| crystal | symmetry | case | functional | remark | result |
|---|---|---|---|---|---|
| ordered In0.125Al0.875N | No. 8 | Al-site Cd, alloy with ordered site occupancy, 2a crystallographic site with 4 adjacent nitrogen atoms, 1.91 Å away on average | HSE | the host's gap may be too narrow; not checked against measurements | acceptor level (0/-1) above E_v 0.91 eV; acceptor level (0/-1) below E_c 3.64 eV |
| the gas-phase ion-pair formation e⁻ + SF4Br → SF4⁺ + Br⁻ + e⁻ | - | - | PBE0-D3(BJ)//ωB97X-D3(BJ) | not checked against measurements; a species has a lower, rearranged form; the neutral has a lower form | reaction threshold energy from thermochemistry at 0 K 7.77 eV |
| V_O with 2 N substituting for 2 adjacent O, near the amorphous Al2O3/amorphous InGaZn4O7 interface | - | d_int = 0.2 Å (in a-Al2O3, from interface #1) | TASK | one site in one model; one charge is only metastable; includes a wider rearrangement of the stack; the same calculation in HSE06 missed its lab check | thermodynamic charge-state transition energy (0/-1) measured from the valence band top of amorphous InGaZn4O7 3.39 eV |
| an extra Na atom in hydrogenated amorphous carbon (a-C:H) with 36% H | - | charge +1, mean over cells | HSE06 on r2SCAN geometries | not checked against measurements; the glass is a bond-switching model | E_m (10 Å, from lowest-energy site) 0.86 eV |
| gas-phase dissociative electron attachment e⁻ + TiF(NMe2) → TiF⁻ + NMe2 | - | - | B2GP-PLYP-D3(BJ)//ωB97X-D3(BJ) | not checked against measurements | reaction threshold energy from thermochemistry at 0 K 2.69 eV |
| •O=Al2 center near the interface of a-Al2O3 with single-layer MoS2 | - | d_int = 1.2 Å (in a-Al2O3, from interface #1) | HSE06+D3(BJ) | one site in one model; the defect moves or rebonds away from this site; its depth differs with its charge | net magnetic moment (spin only) in charge state +1 0.00 Bohr magnetons; length of the shortest bond formed by the O atom, with S, charge state +1 1.514 angstrom; IAO charge on the oxygen atom (q = +1) -0.79 e |
| monoclinic diarsenic triselenide | No. 14 | Si at an interstitial site | HSE | a lower state may be missing; this method missed its lab check | transition level (+2/0) above E_v 0.84 eV; transition level (+2/0) below E_c 1.22 eV |
| alpha-aluminum(III) oxide | - | O-site As, defect charge of -1 | r2SCAN + T-matrix | not checked against measurements; the defect's scattering is probably a little low; a weak resonance can come from the cell's size | resonance frequency for phonon scattering 3.4 THz |
| dissociative attachment of a free electron to ReO2Br (gas phase, products ReO2⁻ and Br) | - | - | B2GP-PLYP-D3(BJ)//ωB97X-D3(BJ) | not checked against measurements | reaction threshold energy from thermochemistry at 0 K 1.94 eV |
| isolated system of two neutral scandium atoms | - | for the lowest-energy unrestricted determinant found | scalar-relativistic r2SCAN | - | expectation value of the S² operator with the atoms 1.8 Å apart 0.00; expectation value of the S² operator with the atoms 2 Å apart 6.03; expectation value of the S² operator with the atoms 2.2 Å apart 6.13 |
| CH3CH(CH2)OH(ads) on Ru(0001) | - | - | rev-vdW-DF2 | this method missed its lab check | energy of formation from CH4(g), H2O(g) and H2(g) 1.60 eV |
| gaseous VI3 | - | name: vanadium triiodide | ωB97M-V//ωB97X-D3(BJ) | - | V-centred 3d character of the orbital holding the additional electron in the structurally relaxed anion 90 %; V-centred 4s character of the orbital holding the additional electron in the structurally relaxed anion 7 %; RMS radius of the excess-electron orbital in the relaxed anion 1.1 angstrom |